r²SCAN predicts that NbMoPt₂ (space group Pm) ((001)-plane biaxial strain: -1%) has a longest Nb–X distance (X = first-shell neighbor) of 2.962 Å and a strain along the (001) plane normal of 1.132 %. GGA-PBE gives KLaHfZrO₆ (space group I-4) a formation enthalpy of -3.25 eV/atom.